formula	case	method	remark	result
Si(100)-(2×1), with one F on each dimer atom	etch step (*Si)SnF3 + HF(g) → *SiH + SnF4(g) (HF breaking the last Sn-Si back bond; once the site has reacted with 2 F2; Sn in place of the reacting Si atom), 1.18 nm² cell	HSE06-D3(BJ)//r2SCAN+rVV10	its k-points omit Γ, so the gap may be too wide; may include the relief of strain in an etched pit	computed gap of the thin slab with its surface states (after the step, with any gaseous product gone) 2.09 eV; highest occupied level of the slab (after the step, with any gaseous product gone, relative to vacuum) -7.14 eV; lowest unoccupied level of the slab (after the step, with any gaseous product gone, relative to vacuum) -5.05 eV
amorphous Si3N4 with F and NH surface densities of 4.3 and 4.3 nm⁻², respectively	full inhibitor layer of butanethiol (bound by BuSH → C4H9S* + H*, opening a bond of the surface), supercell area 1.16 nm², surface density 1.7 molecules per nm²	HSE06-D3(BJ)//r2SCAN+rVV10	r2SCAN+rVV10 missed its lab check on layers' densities and losses; one patch of a glass that a learned potential made; sensitive to the site; the slab has a lower form; this layer may not form	mean reaction energy per molecule -1.48 eV; reaction energy of putting back the most weakly held molecule -1.19 eV